Calculations on cubic Ag2LiSn (Fm-3m, no. 225) (on the lattice of LiPd2Sn) with DFT-PBEsol yield a bulk modulus of 148 GPa.

Calculations on tetragonal Ge2ScZn2 (I4/mmm, no. 139) with SevenNet-0 (machine-learned potential) yield an energy of formation of -0.3 eV/atom.

With rVV10, we obtain for MoO3-II (P21/m, no. 11) (-0.8% uniaxial strain along [010]) an energy relative to the unstrained cell of 0.529 meV/atom and a uniaxial stress, positive in tension of -1.646 GPa.

Calculations on NbS2 (R3m) (at 8 GPa) with DFT (LDA) yield a density of states within about 0.2 eV of the Fermi level of 0.789 states/eV per atom and a mean Fermi velocity of 2.846 10⁵ m/s.